rev-vdW-DF2 predicts that CH3O* on Co/Si-terminated CoSi(100) (1.17 nm² cell) (remark: not checked against measurements; the surface itself rearranges) has an adlayer formation energy per adsorbate at 6.8 nm⁻², from CH4(g), H2O(g) and H2(g) of 0.34 eV. r²SCAN+rVV10//rev-vdW-DF2 predicts that ethylcyclopentadienyl adsorbates on iridium (111) (1.61 nm² cell) (remark: not checked against measurements) has a mean reaction energy per adsorbate for forming the adlayer from CH4(g) and H2(g), at 0.6 nm⁻² of 5.09 eV, a mean reaction energy per adsorbate for forming the adlayer from CH4(g) and H2(g), at 1.2 nm⁻² of 5.21 eV, a mean reaction energy per adsorbate for forming the adlayer from CH4(g) and H2(g), at 1.9 nm⁻² of 5.32 eV, a mean reaction energy per adsorbate for forming the adlayer from CH4(g) and H2(g), at 2.5 nm⁻² of 5.42 eV and a mean reaction energy per adsorbate for forming the adlayer from CH4(g) and H2(g), at 3.1 nm⁻² of 6.09 eV. r²SCAN+rVV10//rev-vdW-DF2 predicts that CH3C-covered Si-terminated NiSi2(111) (1.15 nm² cell) (remark: not checked against measurements; the surface itself rearranges) has a mean reaction energy per adsorbate for forming the adlayer from CH4(g) and H2(g), at 4.3 nm⁻² of 2.56 eV, a mean reaction energy per adsorbate for forming the adlayer from CH4(g) and H2(g), at 5.2 nm⁻² of 2.54 eV, a mean reaction energy per adsorbate for forming the adlayer from CH4(g) and H2(g), at 6.1 nm⁻² of 2.56 eV, a mean reaction energy per adsorbate for forming the adlayer from CH4(g) and H2(g), at 6.9 nm⁻² of 2.62 eV, a mean reaction energy per adsorbate for forming the adlayer from CH4(g) and H2(g), at 7.8 nm⁻² of 2.66 eV and a mean reaction energy per adsorbate for forming the adlayer from CH4(g) and H2(g), at 8.7 nm⁻² of 2.77 eV. RPBE//rev-vdW-DF2 predicts that an adlayer of NH2 on Ru(10-11) (0.93 nm² cell) has a mean reaction energy per adsorbate for forming the adlayer from NH3(g) and H2(g), at 1.1 nm⁻² of -0.47 eV, a mean reaction energy per adsorbate for forming the adlayer from NH3(g) and H2(g), at 4.3 nm⁻² of -0.42 eV, a mean reaction energy per adsorbate for forming the adlayer from NH3(g) and H2(g), at 7.6 nm⁻² of -0.24 eV, a mean reaction energy per adsorbate for forming the adlayer from NH3(g) and H2(g), at 9.7 nm⁻² of -0.14 eV, a mean reaction energy per adsorbate for forming the adlayer from NH3(g) and H2(g), at 10.8 nm⁻² of 0.02 eV and a mean reaction energy per adsorbate for forming the adlayer from NH3(g) and H2(g), at 11.9 nm⁻² of 0.20 eV.